DFT results

compound & space group & functional & E$_{form}$ [eV per atom] \\
\hline
tetragonal PdZnAgCu & #99 & MS-PBEl & -0.11 \\
trigonal SiSn & #156 & r²SCAN & 0.15 \\
rhombohedral Li$_{4}$HgN$_{2}$ & #166 & PET-OMAD-S (machine-learned potential) & -0.34 \\
orthorhombic SbSF & #62 & PET-MAD-S 1.6+D3(BJ) (machine-learned potential) & -1.29 \\
cubic Rb$_{2}$AgAlCl$_{6}$ & #225 & PBEsol+D3(BJ) & -1.75 \\
orthorhombic RuPt$_{5}$ & #65 & r²SCAN & 0.02 \\
BaSr2Zn & I4/mmm & HSE06 & -0.08 \\
BaIn2AgZn & I4mm & PBEsol & -0.33 \\